Simulation summary

Calculations on a (001) film of La2Au4Ag3 (about 7 Å thick (on the ordered crystal's own axes), with Cu for the outermost Au) with PBEsol yield an electronic density of states near the Fermi level (within about 0.2 eV) of 0.670 states/eV per atom.

Calculations on Sc3CoAl3Sn2 (10-10) (P-62m) (12.0 Å thick film) with r2SCAN yield a surface energy γ of 1.11 J/m^2.

With TM, we obtain for a neutral bismuth-on-platinum antisite defect (BiPt) in PtBiSb (P213) (supercell of 24 atoms) an electronic density of states near the Fermi level (within about 0.4 eV) of 0.402 states/eV per atom.

With N12, we obtain for Pt3Sn2 (110) (Pnma) (8.9 Å thick film) (remark: doubtful: it includes the strain energy of another functional's geometry) a surface energy γ of 1.16 J/m^2.

Calculations on iron incorporated on the silicon sublattice (FeSi) in orthorhombic silicon disulfide (substitution level 1/16) with r²SCAN+rVV10 yield a M_tot per cell of 4 μ_B and a largest atomic spin magnetic moment of 3.164 μ_B.

Calculations on the (110) surface of CaAg2In (Fm-3m) (7.3 Å film) with r2SCAN yield an avg. NN distance rNN of 2.955 Å, a z_max − z_min of the slab's atomic positions of 5.344 Å and a shortest nearest-neighbor distance of 2.925 Å.

With DD-r²SCANH, we obtain for Ge substituting for In (site 2 of 2) in In2GaAl3P6 (Pm) (1 in 4) a calculated maximum gap around the Fermi energy of 1.107 eV and a calculated electronic gap between occupied and empty levels of 0.000 eV.

Calculations on MgSc2Au4In (R-3m) with HSE06 yield a calculated energy gap of 0.00 eV.

With LC-ωPBE, we obtain for a neutral native selenium interstitial (Se(i)) in K2PbHfSe4 (P2/m) (supercell of 32 atoms) a calculated maximum gap around the Fermi energy of 5.966 eV and a calculated electronic gap between occupied and empty levels of 5.966 eV.

With LDA, we obtain for RhNiCu4 (P4/mmm) a lowest zone-centre optic mode frequency (negative when imaginary) of 94.81 cm-1.

Calculations on the (010) surface of ZnSnPSb (Cc) (12.7 Å film) with HSE06 yield a surface energy γ of 0.58 J/m^2.

Calculations on Zn3Ga5 (R-3m) with PBEsol yield a ΔHf of 0.05 eV/atom.